First-principles data

| formula | space group | case | method | remark | result |
|---|---|---|---|---|---|
| Hf0.5Zr0.5O2:Al (6.25 cat%) in the monoclinic P21/c phase with compensating V_O on 1.56% of sites | - | +2% biaxial strain relative to the polar phase's (001) plane, lowest-energy orientation for this phase, one Hf15Zr15Al2O63 SQS cell | LDA | not checked against measurements | pseudocubic short-axis length 5.075 Å; length of the middle pseudocubic axis 5.077 Å; max(apc, bpc, cpc) 5.282 Å |
| Cl atom loss from the rearranged gas-phase SiClBrI2⁺ ion to give SiBrI2⁺ | - | - | ωB97M-V//ωB97X-D3(BJ) | not checked against measurements | energy change on dissociation at 0 K 2.34 eV |
| pair of neutral Al and Tc atoms in vacuum | - | lowest state found, referenced to the free atoms | scalar-relativistic r²SCAN | not checked against measurements | pair interaction energy at an interatomic distance of 0.5 Å 1079.5 eV; pair interaction energy at an interatomic distance of 0.6 Å 607.0 eV; pair interaction energy at an interatomic distance of 0.7 Å 370.3 eV; pair interaction energy at an interatomic distance of 0.8 Å 236.6 eV |
| H2S on the (101) surface of α-cristobalite SiO2 carrying 4.9 OCH3 groups per nm² | - | associative (non-dissociative) adsorption at 0.61 nm⁻² | RPA+rSE@PBEsol//r²SCAN+rVV10 | not checked against measurements; distant slab atoms move, so it may depend on the cell's size | adsorption energy E_ads (negative = exothermic) -0.29 eV |
| organosilicate glass (SiCOH) with one methyl group to each Si (modelled as Si22C22O33H66) | - | reaction Si-O + H2 → Si-H + H-O of one molecule with one Si-O bond, at one 1.63 Å bond picked as typical, with the attacked Si bonded to 3 O and 1 C, and the leaving O to 2 Si at an angle of 148° to the bond, with the molecule beside it, before it reacts | r²SCAN+rVV10 | the glass is a bond-switching model | distance between the attacked Si and the leaving O 1.63 Å; interatomic distance from the attacked Si center to the attacking H of the reacting molecule 3.51 Å; r(attacking H···transferred H) 0.74 Å; distance d(O–H) between the leaving and transferred atoms 3.33 Å |
| single Al vacancy on Al3Sc(211) (L1_2 phase, Al/Sc termination) | - | unreconstructed surface, lowest-energy termination | GGA-PBEsol | the same calculation in r2SCAN missed its lab check on pure metals' adatoms; a lower path may exist | activation energy for migration across [01-1] 2.45 eV; Ea of diffusion ⊥ [01-1], formation energy included, stoichiometric crystal at 300 °C 3.13 eV |
| perovskite cell of 8 BaTiO3 units with 2 of its barium atoms replaced by calcium | - | one special quasirandom structure relaxed to zero stress, space group P4mm, pseudocubic a ≤ b ≤ c | PBEsol on r²SCAN+rVV10 geometries | not checked against measurements | site-averaged aa component of the Ca Born effective charge tensor 2.57 e; ⟨Z*bb⟩ of Ca 2.57 e; average Born effective charge of Ca along the c axis 2.59 e; site-averaged aa component of the Ba Born effective charge tensor 2.73 e; ⟨Z*bb⟩ of Ba 2.73 e; average Born effective charge of Ba along the c axis 2.87 e |
| Ta(NMe2)5 adsorbed on bare CoSi2(111), ending in a Si-Co-Si trilayer | - | associative (non-dissociative) adsorption at 0.91 nm⁻² | vdW-DF2 | at best metastable, as a reacted form is lower in r2SCAN+rVV10 | shortest bond length between an N atom of the adsorbate and an Si atom of the surface 2.08 Å |
| the gas-phase reaction Hf(CH3O)3Cp + SiH(NH2)3 → HfH(CH3O)2Cp + Si(NH2)3(OCH3) | - | second reactant: a molecular model of a hydride on nitride; surface modeled: silicon nitride | ωB97X-D3(BJ) | - | Hf-H distance (new bond, first product) 1.86 Å; Hf–H Mayer bond order in the first product (new bond) 0.96; first product's Hirshfeld charge on hafnium 0.62 e; Si–O internuclear separation for the new bond in the second-listed product 1.65 Å; Mayer bond order (MBO) of the newly formed Si–O bond in the second product 1.14; charge on the silicon centre in the second product by Hirshfeld partitioning 0.49 e |
| second transition state in the aqueous cleavage of the Si-O bond of Si(OSiH3)F2-OSiH3 (a cluster model of SiO2) by water (helped by F⁻) | - | 3 further explicit waters, etchant at 1 mol/L, associative path; at this point: H transfer | ωB97M-V/SMD//B3LYP-D4 | - | Wiberg index of the scissile Si–O bond to the leaving group 0.68; IAO net charge q(Si) of the central atom 1.95 e; IAO partial charge of the leaving oxygen atom -1.03 e |
| gaseous MoBr2(CO)2 | - | name: dibromodicarbonylmolybdenum | ωB97X-D3(BJ) | - | zero-point energy 0.489 eV; minimum harmonic frequency ω_min 51 cm⁻¹; maximum harmonic wavenumber ν̃_max 2146 cm⁻¹ |
| OH-terminated α-Al2O3(0001) with a bridging-OH coverage of 15.3 per nm² | - | reaction O-H* + SiMe3(NEt2) → O-SiMe3* + HNEt2 (first ligand exchange), 1.37 nm² supercell | RPBE//r²SCAN+rVV10 | not checked against measurements | adsorption energy prior to reaction, negative for binding 0.54 eV; net reaction energy including product desorption, from separated reactants to separated products 0.21 eV; reaction energy from separated reactants to separated products, best site found 0.09 eV; reaction energy ΔE, separated reactants → adsorbed products (before desorption) 0.55 eV; desorption energy of the gaseous product -0.35 eV |
| Li2Pd | P6/mmm | - | GGA-PBEsol | not checked against measurements; the lattice has imaginary phonons at 295 K in one or more functionals | ballistic conductance per unit area across the (0001) plane 0.844 ×10¹⁵ S/m²; ballistic conductance per unit area across the (10-10) plane 0.414 ×10¹⁵ S/m²; ballistic conductance per unit area across the (11-20) plane 0.400 ×10¹⁵ S/m²; ballistic conductance per unit area across the (10-11) plane 0.725 ×10¹⁵ S/m²; mean ballistic G/A, averaged over all planes 0.594 ×10¹⁵ S/m² |
| gas-phase dissociation Ta(NEtMe)3⁺ → Ta(NEtMe)2⁺ (rearranged) + NEtMe | - | - | ωB97M-V//ωB97X-D3(BJ) | not checked against measurements; a ground state's spin is unsure | energy change on dissociation at 0 K 4.35 eV |
| the gas-phase silylation NbBr5 + SiH4 → Nb(SiH3)Br4 + HBr | - | - | CCSD(T)//ωB97X-D3(BJ) | not checked against measurements | enthalpy change of the reaction at 298 K 86.5 kJ mol⁻¹ |
| gas-phase dissociative ionization e⁻ + BMe(OtBu) → B(OtBu) + CH3⁺ + 2 e⁻ | - | - | ωB97M-V//ωB97X-D3(BJ) | not checked against measurements | reaction threshold energy from thermochemistry at 0 K 11.96 eV |
| a-InGaZnO (In:Ga:Zn = 1:3:6) | - | mean spectrum of 8 random O atoms, defect-free, melt-quenched sample 3, broadened by 1 eV, energy scale aligned to the experimental peak of ZnO | LAK with a full core hole on r²SCAN geometries | such values missed their lab check; a learned potential made the glass | leading-edge position of the O K-edge XAS at σ_abs = 0.25 Mb 532.25 eV; O K-edge XAS centroid (528–548 eV) 538.61 eV; 1st peak energy in O K-XANES (of 2 peaks) 534.6 eV; O K-edge absorption peak energy (2nd of 2 peaks) 537.7 eV |
| gas-phase ion-pair formation e⁻ + EtCOMe → CH3CH2CO⁺ + CH3⁻ + e⁻ | - | parent molecule: 2-butanone | B2GP-PLYP-D3(BJ)//ωB97X-D3(BJ) | not checked against measurements | reaction threshold energy from thermochemistry at 0 K 10.23 eV |
| adsorbate-free Cu (111) facet | - | intact adsorbed GeF4, at a coverage of 1.14/nm² | r²SCAN on r²SCAN+rVV10 geometries | at best metastable, as a reacted form is lower | adsorbate-modified work function 6.23 eV |
| NiAl(110) with 1.1 Cl per nm² on its terrace | - | etch step *NiCl + *Cl → NiCl2(g) (the Ni is an adatom, and takes Cl from the terrace), 0.92 nm² cell | r²SCAN+rVV10 | the open-shell product is less sure | zero-point correction to the reaction energy to the separated products -0.03 eV |
| silicon (Si) | Fd-3m | periodically ordered alloy containing 1 Ge_Si per 32 Si lattice sites, cell formula Si31Ge, SG I-43m, charge 0, shear plane (111), shear direction [11-2], other σij = 0 | r²SCAN | - | Cauchy shear stress τ under 35% shear deformation 9.10 GPa; Cauchy shear stress τ under 38.5% shear deformation 9.33 GPa; Cauchy shear stress τ under 42% shear deformation 9.10 GPa |
| the reaction SiH2N(CH3)2* → SiHN(CH3)2* + H* on Si-terminated Mo3Si(110) | - | - | r²SCAN+rVV10//rev-vdW-DF2 | not checked against measurements | ΔrE for separately adsorbed species 0.38 eV |
| monoclinic zirconia | - | germanium-for-zirconium substitution paired with a missing oxygen atom, lowest-energy configuration for each charge state | HSE | not checked against measurements | ΔE^f (q = 0, hydrostatic, ΔV/V0 = -1.5%) 50 meV; ΔE^f (q = 0, hydrostatic, ΔV/V0 = +1.5%) -62 meV; formation energy at -2% (001) biaxial strain relative to the unstrained crystal, q = 0 -44 meV; formation energy at +2% (001) biaxial strain relative to the unstrained crystal, q = 0 -155 meV; formation energy change ΔE_form of the defect in charge state 0 (uniaxial stress ∥ [100], -1% strain) -13 meV; formation energy change ΔE_form of the defect in charge state 0 (uniaxial stress ∥ [100], +1% strain) 7 meV |
| vapor-phase conversion of ScBr3 and AlI3 into ScBr2I and AlBrI2 by exchange of ligands | - | - | ωB97X-D3(BJ) | - | Sc-I distance (new bond, first product) 2.61 Å; Sc–I Mayer bond order in the first product (new bond) 1.19; first product's Hirshfeld charge on scandium 0.55 e; Al–Br internuclear separation for the new bond in the second-listed product 2.23 Å; Mayer bond order (MBO) of the newly formed Al–Br bond in the second product 1.26; charge on the aluminum centre in the second product by Hirshfeld partitioning 0.38 e |